Calculated properties

1. amorphous Ga-Zn oxide (Ga:Zn = 1:5), Zn atom (bonded to 4 O; 3.36 Å from the defect) at an O vacancy holding one H (charge -1; as H on metal; the missing O was bonded to 4 Zn; nearest metals Zn at 1.6 Å, Zn at 1.7 Å, Zn at 1.7 Å, Zn at 2.2 Å and Zn at 3.5 Å): LAK on r2SCAN geometries (remark: such values missed their lab check; a learned potential made the glass; metals trap two of the electrons, and in HSE06 such forms are almost never as stable as charge +1) C_Q(⁶⁷Zn) -14.6 MHz